Q: What does PBEsol give for tetragonal SnPt$_{4}$RhP (P4/mmm, no. 123)?
A: The logarithmic average phonon frequency ω$_{log}$ is 9.5 meV and the λ⟨ω²⟩ is 32 meV².